Simulation summary

With HSE, we obtain for H interstitial near the amorphous HfO2/amorphous In3GaZn2O8 interface (6.3 Å deep in the amorphous In3GaZn2O8 measured from interface #1, number of bonds: 1 to O for charge +1 e, 2 to In for charge -1 e) (remark: one site in one model; shallow levels aren't counted) a stable charge across the gap of amorphous In3GaZn2O8 of 1 e.